[r2SCAN+rVV10 with HSE06 band edges] TiS2/monolayer PtTe2 (remark: this method failed a lab check: a barrier's change between two contacts, against spectra): φBn = 1.02 eV, φBp = -0.371 eV
[r2SCAN+rVV10 with HSE06 band edges] cubic Ir(111) on a hexagonal InN(0001)A substrate (remark: this method failed a lab check: a barrier's change between two metals on one substrate): φBn = -0.282 eV, φBp = 0.966 eV